Formula & Space group & System & Method & Result \\
\hline
cubic FeKO$_{3}$ & Pm$\bar{3}$m, cubic & - & HSE & formation energy -1.0 eV per atom \\
hexagonal LiTaTe$_{2}$ & P6$_{3}$/mmc, hexagonal & - & PET-MAD-S 1.6 (machine-learned potential) & formation energy -0.7 eV per atom \\
tetragonal GaPu & I4/mmm, tetragonal & - & v2-sregTM & density of states within about 0.2 eV of the Fermi level 1.645 states/eV per atom; spin polarisation near the Fermi level 76.64 %; largest spin moment on one atom 5.285 μB \\
tetragonal Ag$_{2}$Ni$_{5}$ & I4/mmm, tetragonal & - & r²SCAN & volume 12 Å³ per atom \\
delta-Al$_{3}$Ni$_{2}$ & - & - & EAM (force field) & volume 16 Å³ per atom \\
tetragonal GeSe$_{2}$ (germanium diselenide) & I$\bar{4}$2d, tetragonal & +2.4% equibiaxial strain in (001), other strain components zero & GGA-PBEsol & electron effective mass 0.65 electron masses \\
Ge2Si3C2 & R3m & - & GFN1-xTB (tight binding) & density of states within about 0.4 eV of the Fermi level 0.134 states/eV per atom \\
tetragonal AuCuF$_{2}$Pb$_{2}$S$_{2}$ & P$\bar{4}$m2, tetragonal & - & TM & theoretical smallest direct gap 1.322 eV \\